Simulation summary

Formula, Case, Functional, Remark, Result
antipolar orthorhombic (Pbca) ZrO2 with Ca on 3.12% of the cation sites and Nb on 6.25% of the cation sites, "stress-free, one quasi-random Zr29Nb2CaO64 cell", PBEsol, not checked against measurements, energy relative to the polar orthorhombic Pca2_1 phase -11.5 meV per formula unit
"fluorinated alpha-Al2O3(0001), 15.3 F/nm²", "reaction Al* + F* + CH3SH(g) → Al(SCH3)* + HF(g) at a top Al atom (originally bonded to 3 O and 3 F), 1.37 nm² slab cell", rev-vdW-DF2//r2SCAN+rVV10, not checked against measurements, reaction energy for uptake of the ligand 1.57 eV
N vacancy close to the Si3N4/Al0.25Ga0.75N interface for the two polar orientations of Al0.25Ga0.75N, "in Al0.25Ga0.75N, 5.9 Å from interface 2 (Al0.25Ga0.75N (000-1), N face, against Si3N4), 2 Al + 2 Ga neighbours", r²SCAN, one site in one model; the same calculation in HSE06 missed its lab check, thermodynamic charge transition level ε(+1/0) referenced to the Al0.25Ga0.75N valence band maximum 2.73 eV
Ga-site-doped GaP (F-43m) with 7.7×10²⁰ Be atoms per cm³ (3.12% of that sublattice), "periodic charge-neutral doping, pristine r2SCAN lattice constants, SOC not included", HSE06 on r2SCAN geometries, not checked against measurements, Fermi energy measured down from the top of the valence band in the dopant-free host with as many holes and a uniform neutralizing background 0.223 eV
monoclinic Ga2O3, "defect pair of C on the O site and Ca on the Ga site, lowest-energy configuration for each charge state", HSE06, the pair may not be bound; not checked against measurements, "charge-state -2 relaxation volume, Fermi level pinned to the valence band edge 22.4 Å³; ΔV_rel (q = -2, EF = EC) 7.5 Å³"
zincite (ZnO), "Pt on the Zn site, lowest-energy configuration for each charge state", HSE06, the spin is unsure; not checked against measurements, "relaxation volume ΔV_rel of the 0 charge state 8.8 Å³; biaxial strain coefficient of the formation energy, (001) plane, tensile strain positive, charge state q = 0 -204 meV/%; strain sensitivity of the defect formation energy under [100] uniaxial tensile stress, signed minimum over orientations (q = 0) -108 meV/%; strain derivative of the defect formation energy for uniaxial stress along [100] (tensile strain positive), charge state 0, maximum over defect orientations -32 meV/%"
bare InAs(110), "recoil ejection of As from the surface, kick along the outward normal to the As atom, which has 3 As-In bonds to the surface and is outermost, 1.57 nm² cell at 0 K, one trajectory after a recoil of 6.863 eV", r2SCAN molecular dynamics, -, "E_kin,⊥ of the As atom at 142.08 fs 0.86 eV; E_kin,⊥ of the As atom at 178.83 fs 0.69 eV"
gaseous GeCl2(OH)2, name: dichlorodihydroxygermane, binary-encounter-Bethe (BEB) theory on G0W0 levels//ωB97X-D3(BJ), not checked against measurements, electron impact energy at maximum σ_ion 78 eV
wurtzite BeO, "defect pair of Li on the Be site and a missing O atom, charge +1, atom: Be with 3 O at 1.54 to 1.55 Å, 2.1 Å from the defect", r2SCAN ΔSCF, "such values missed their lab check, which had only other elements; functionals differ on Be's initial-state shifts", initial-state contribution to the Be 1s core-level shift relative to the perfect crystal 1.13 eV; screening contribution to the Be 1s binding-energy shift with respect to the pristine crystal 0.22 eV
bare β-Si3N4 (0001) surface, "C atom (bonded to 2 H, N and C; C-N 1.46 Å, C-C 1.53 Å; one of 3 alike) of intact adsorbed Hf(NEtMe)4, 0.67 nm⁻² coverage", r2SCAN+rVV10, "the surface is metastable, as it has a lower form; partly dissociated, with a bond stretched by over 18%", shortest C–H bond 1.08 Å; length of the longest carbon–hydrogen bond 1.11 Å; perpendicular height above the outermost heavy atom of the adsorbate-free substrate 4.3 Å
"freestanding (001)-oriented Hf0.5Zr0.5O2 thin film 6 cation layers thick, cut from the ferroelectric orthorhombic Pca2_1 phase", "polarization along c, alternating Hf and Zr planes, 1×2 surface cell, 2 × (OH⁻ on +P, H⁺ on −P), 1 Be on Hf sites and 1 O vacancy per 53 Å² cell, dopants in the surface cation layer on the +P side", r2SCAN+rVV10, not checked against measurements; includes a lasting rearrangement of the host, "E_sol(Be) per Be, wurtzite BeO absorbed, monoclinic HfO2 expelled 0.797 eV per Be"
Ni at the Σ11 (113)[1-10] symmetric tilt grain boundary in bcc Mo, "substituting for Mo, 1.01 solute atoms per nm²", LAK + Landauer transport, the same calculation in r2SCAN missed its lab check on pure metals' clean boundaries; may not be converged, excess specific resistance relative to the clean boundary 0.052 fΩ m²; area-normalized resistance 0.962 fΩ m²; mean electron reflection probability 53.1 %; specific Landauer conductance (per unit area) 0.5515 ×10¹⁵ S/m²
non-crystalline In-Ga oxide of metal composition In:Ga = 1:5, "In atom (bonded to 5 O; 3.53 Å from the defect) at an O vacancy holding two H (charge +2; as one H on metal and a hydroxyl; the missing O was bonded to 3 Ga; nearest metals Ga at 1.8 Å, Ga at 2.1 Å, Ga at 2.1 Å, Ga at 3.1 Å and Ga at 3.6 Å)", r²SCAN, "not checked against measurements; a learned potential made the glass; without the cell's charged background, about 0.2 eV higher per unit of positive charge; with the core hole its sign may differ", initial-state indium 1s core-electron binding energy minus its mean value in the film without defects 0.26 eV; initial-state In 1s core-level shift (CLS) from the same atom's binding energy in the pristine structure 0.17 eV
the aqueous oxidation of the Si-Ge bond of Si(OH)F2-GeH3 (a cluster model of SiGe) by H2O2, "3 further explicit waters, etchant at 1 mol/L, multistep oxidation", ωB97M-V/C-PCM//B3LYP-D4, "this method missed its lab check; in ωB97M-V/SMD it lies below a neighboring minimum, so is no barrier from that side", ΔG at 25 °C from the separated reactants to the first transition state (Si–O bond formation with hydrogen transfer) 46.3 kJ/mol
"dissociative (e,2e) reaction of gas-phase MoF5(NiPr2) leading to neutral MoF4(NiPr2) and the F⁺ ion", -, r2SCAN-D4//ωB97X-D3(BJ), not checked against measurements, 0 K thermochemical threshold energy 21.29 eV
aqueous-phase scission of the vanadium–oxygen bond in VO(OH)2-OVO(OH)2 (a molecular model for V2O5) by H2O2 (whose oxygen–oxygen bond stays intact), "3 additional explicit water molecules, 1 M etchant, pathway in which the metal first binds the incoming group", PBE0-D3(BJ)/SMD//B3LYP-D4, "this method missed its lab check; the metal has fewer neighbors than in many solids, so may react far more easily than its film; the metal may hold too few waters; ωB97M-V's barriers on metals are below measured ones; forms with a further bridge, which can be much lower, were left out", activation free energy at 25 °C (largest rise from the reactants or any earlier minimum) 54.8 kJ/mol; log10 of the pseudo-first-order Eyring rate constant per bond in s⁻¹ at 25 °C and 1 mol/L etchant 3.2